{"compound": "LiCdSeH", "space_group": "R-3m", "system": "on the lattice of LiZnSeH", "method": "PBEsol+D3(BJ)", "remark": "doubtful: it relaxed to a cell whose proportions differ from the given one's by over 8%", "m_h* (harmonic average over directions) [m_0]": 0.425}
{"compound": "monoclinic C3LuSc3", "space_group": "Cc", "method": "DFT-PBEsol", "remark": "doubtful: the gap is so narrow that the bands may be inverted", "m_h* (harmonic average over directions) [m_0]": 0.093}
{"compound": "Pb7STe6", "space_group": "C2/m", "system": "+1% biaxial strain in the (001) plane, other dimensions held", "method": "DFT-r2SCAN", "remark": "doubtful", "m_h* (harmonic average over directions) [m_0]": 0.150}
{"compound": "orthorhombic LaN2OTa", "space_group": "Fmmm", "system": "(001)-plane biaxial strain: -0.75%", "method": "DFT-HSE06", "remark": "doubtful", "m_h* (harmonic average over directions) [m_0]": 0.321}
{"compound": "fergusonite LuO4Ta", "space_group": "C2/c", "method": "DFT-r2SCAN", "m_h* (harmonic average over directions) [m_0]": 1.821}
{"compound": "wurtzite-derived N3PZn2", "system": "uniaxial [100] strain of +2.4%", "method": "DFT-HSE06", "remark": "doubtful", "m_h* (harmonic average over directions) [m_0]": 0.831}
{"compound": "tetragonal Ag3K2LiO8V2", "space_group": "P-4", "system": "(001)-plane biaxial strain: +2%", "method": "DFT-PBEsol", "m_h* (harmonic average over directions) [m_0]": 1.451, "strain-induced change in total energy [meV/atom]": 2.014, "mean in-plane stress (negative in compression) [GPa]": 1.216}
{"compound": "triclinic ordered MgSn0.75Ge0.25As2", "space_group": "P1", "system": "[001] axis strained by +2%, remaining dimensions unchanged", "method": "DFT (LDA)", "m_h* (harmonic average over directions) [m_0]": 0.130}
{"compound": "rhombohedral Mg2O6SbY", "space_group": "R3", "method": "DFT-HSE06", "remark": "doubtful", "m_h* (harmonic average over directions) [m_0]": 3.350}
{"compound": "monoclinic ordered Be2MgSe0.5Te2.5", "space_group": "Cm", "method": "BEEF-vdW", "remark": "doubtful", "m_h* (harmonic average over directions) [m_0]": 0.399}
{"compound": "trigonal Cd3Se5TeZn3", "space_group": "P3m1", "system": "(0001)-plane biaxial strain: -0.8%", "method": "DFT-HSE06", "remark": "doubtful: two programs disagree under PBEsol", "m_h* (harmonic average over directions) [m_0]": 0.331}
{"compound": "orthorhombic Cs2S2Zn", "space_group": "Ibam", "method": "DFT-PBEsol", "remark": "doubtful", "m_h* (harmonic average over directions) [m_0]": 1.656}
{"compound": "triclinic C5H5N3S", "space_group": "P-1", "method": "DFT (LDA)", "remark": "doubtful", "m_h* (harmonic average over directions) [m_0]": 3.164}
{"compound": "Tl4SiGeS10", "space_group": "P1", "method": "DFT-PBEsol", "remark": "doubtful", "m_h* (harmonic average over directions) [m_0]": 0.553}
{"compound": "monoclinic ordered Ag2CdSi0.5Ge0.5S4", "space_group": "Pm", "system": "(001)-plane biaxial strain: +2%", "method": "DFT-r2SCAN", "m_h* (harmonic average over directions) [m_0]": 0.729, "strain-induced change in total energy [meV/atom]": 4.035, "mean in-plane stress (negative in compression) [GPa]": 1.488}
{"compound": "Mg2AgAlS4", "space_group": "Ama2", "method": "DFT-PBEsol", "m_h* (harmonic average over directions) [m_0]": 0.660, "energy relative to the ordered I-42m structure [meV/atom]": 29.79}
{"compound": "triclinic C7H9NO2S", "space_group": "P1", "system": "+1.5% biaxial strain in (100), no Poisson relaxation", "method": "rVV10", "remark": "doubtful: the cell isn't fully relaxed", "m_h* (harmonic average over directions) [m_0]": 5.016, "strain-induced change in total energy [meV/atom]": 0.388, "mean in-plane stress (negative in compression) [GPa]": 0.531}
{"compound": "monoclinic SSn", "space_group": "P2_1/m", "method": "rSCAN", "m_h* (harmonic average over directions) [m_0]": 0.166, "expt.": "SSn (orthorhombic, Pnma): hole mass = 0.95 m_e (density-of-states)"}
{"compound": "AgHgSI", "space_group": "Pmma", "system": "+1.6% biaxial strain in the (001) plane", "method": "DFT-PBEsol", "remark": "doubtful: it relaxed to a cell whose proportions differ from the given one's by over 8%", "m_h* (harmonic average over directions) [m_0]": 1.135, "strain-induced change in total energy [meV/atom]": 1.397, "mean in-plane stress (negative in compression) [GPa]": 0.518}
{"compound": "monoclinic C6H3Cl2NO2", "space_group": "P2_1/m", "system": "under 4 GPa pressure", "method": "HSE06+D3(BJ)", "remark": "doubtful", "m_h* (harmonic average over directions) [m_0]": 2.854}
{"compound": "C18H15IF3NO", "space_group": "P1", "method": "TASK", "remark": "doubtful", "m_h* (harmonic average over directions) [m_0]": 3.366}
{"compound": "rhombohedral Ag6BiPS6", "space_group": "R3", "method": "DFT-PBEsol", "m_h* (harmonic average over directions) [m_0]": 0.712}
{"compound": "monoclinic CaIn2O6Si", "space_group": "Cc", "system": "(001)-plane biaxial strain: -3.6%", "method": "DFT-r2SCAN", "remark": "doubtful", "m_h* (harmonic average over directions) [m_0]": 2.027}
{"compound": "monoclinic Sc2Se2SnTe2", "space_group": "C2", "system": "chemically ordered, C2", "method": "mTASK", "remark": "doubtful", "m_h* (harmonic average over directions) [m_0]": 0.367}